When boron on the zinc site (site 2 of 2) in Zn3Ta2O8 [C2/c, no. 15] (site fraction 1/6) is calculated with DFT-HSE06, the lattice constant a is 8.658 Å, the lattice constant b is 8.160 Å, the lattice constant c is 9.609 Å, the mean distance from the doped site to its 4 nearest neighbours is 1.512 Å and the change in volume per atom is -5.150 %.

When a Hf$_2$MoRu(110) slab [P4/mmm, #123] (4.6 Å thick film) is calculated with DFT-HSE06 (remark: doubtful: it includes the strain energy of another functional's geometry), the surface energy is 2.25 J/m2.

When WO$_2$Cl$_2$ [Cc, #9] is calculated with rVV10 (remark: doubtful), the hole mass (harmonic mean over directions) is 2.127 m_e.

We ran rev-vdW-DF2 on a nanosheet of ordered Hf$_{0.6}$Zr$_{0.4}$S$_{1.2}$Te$_{0.8}$ [Cm, #8] (2L) and found that its density of states within about 0.2 eV of the Fermi level is 0.152 states/eV per atom.